Calculated properties

Within DFT (r2SCAN), SrCuScSe3 in P21/m is found to have a valence-band separation E_v1 − E_v2 of 0.24 eV.

Within r²SCAN+rVV10, CdBaPoO in P63mc, No. 186 is found to have a valence-band separation E_v1 − E_v2 of 0.00 eV.

C24H18N6O2 in P-1, No. 2 was studied in r²SCAN+rVV10, where its valence-band separation E_v1 − E_v2 equals 0.03 eV.

Ta2CaN4 in Cmcm, No. 63 was studied in DFT (r2SCAN), where its valence-band separation E_v1 − E_v2 equals 0.35 eV.

Within r²SCAN+rVV10, Ag(C4H4N2)(NO2) in C2/c, No. 15 is found to have a valence-band separation E_v1 − E_v2 of 0.04 eV.

C13H15ClN2O4 in P-1, No. 2 was studied in r²SCAN+rVV10, where its valence-band separation E_v1 − E_v2 equals 0.38 eV.

Within DFT (r2SCAN), Mg2Te2O7 in Cm, No. 8 is found to have a valence-band separation E_v1 − E_v2 of 0.16 eV.

BaLaAuTe3 in Cmcm was studied in r²SCAN+rVV10, where its valence-band separation E_v1 − E_v2 equals 0.05 eV.

U3PbRb2O12 in R-3m, No. 166 was studied in DFT (r2SCAN), where its valence-band separation E_v1 − E_v2 equals 0.04 eV.

NbTaO4 in C2/m, No. 12 was studied in DFT (r2SCAN), where its valence-band separation E_v1 − E_v2 equals 0.93 eV.

PbLi4GeO6 in C2, No. 5 was studied in DFT (r2SCAN), where its valence-band separation E_v1 − E_v2 equals 0.03 eV.

Within DFT (r2SCAN), β-LiUO6As is found to have a valence-band separation E_v1 − E_v2 of 0.17 eV.

IrInSe3 in R-3, No. 148 was studied in r²SCAN+rVV10, where its valence-band separation E_v1 − E_v2 equals 0.22 eV.

Within DFT (r2SCAN), YRaLiS3 in Cmcm, No. 63 is found to have a valence-band separation E_v1 − E_v2 of 0.00 eV.

C17H14FNO3 in P21, No. 4 was studied in r²SCAN+rVV10, where its valence-band separation E_v1 − E_v2 equals 0.00 eV.

C10H11F3O2S in P21 was studied in r²SCAN+rVV10, where its valence-band separation E_v1 − E_v2 equals 0.12 eV.

C8H6O2 in P21/c, No. 14 was studied in r²SCAN+rVV10, where its valence-band separation E_v1 − E_v2 equals 0.00 eV.

Within r²SCAN+rVV10, C6H6N4 in P21/c is found to have a valence-band separation E_v1 − E_v2 of 0.01 eV.

Within DFT (r2SCAN), Tc2CaBa2N6 in C2/m, No. 12 is found to have a valence-band separation E_v1 − E_v2 of 0.06 eV.

C10H7F3N2O2S in P-1, No. 2 was studied in r²SCAN+rVV10, where its valence-band separation E_v1 − E_v2 equals 0.06 eV.

C13H18O3 in P21, No. 4 was studied in r²SCAN+rVV10, where its valence-band separation E_v1 − E_v2 equals 0.00 eV.

Within DFT (r2SCAN), Zn3HgS4 in Pmn21, No. 31 is found to have a valence-band separation E_v1 − E_v2 of 0.00 eV.

Within r²SCAN+rVV10, C22H30N4O2 in P-1, No. 2 is found to have a valence-band separation E_v1 − E_v2 of 0.50 eV.

BaB5O7F3 in Cmc21, No. 36 was studied in DFT (r2SCAN), where its valence-band separation E_v1 − E_v2 equals 0.00 eV.